Calculated properties

B3LYP-D4/C-PCM with no outer waters run on [Cu(C2H3O3)(H2O)4]⁺(aq), octahedral, doublet, ligand bound by 1 alcohol OH and 1 carboxyl O, protonated at coordinated alcohol O; ligand, in any protonation state: glycolate finished: highest harmonic wavenumber = 3842 cm-1
B3LYP-D4/C-PCM with no outer waters run on aqueous [Ce(H2PO4)(H2O)7]²⁺, square antiprismatic, doublet, ligand bound by 1 phosphoryl O, protonated at phosphoryl O ×2; ligand, in any protonation state: phosphate finished: highest harmonic wavenumber = 3839 cm-1
B3LYP-D4/C-PCM with no outer waters run on [Hg(C3H4N2)(H2O)5]2+ cation in aqueous media, distorted octahedral, singlet, ligand bound by 1 ring N, protonated at ring N; ligand, in any protonation state: imidazole finished: highest harmonic wavenumber = 3838 cm-1
B3LYP-D4/C-PCM with no outer waters run on aqueous [Ge(C2H4NO2)(OH)3(H2O)], distorted octahedral, singlet, ligand bound by 1 amine N and 1 carboxyl O; ligand, in any protonation state: glycinate finished: highest harmonic wavenumber = 3820 cm-1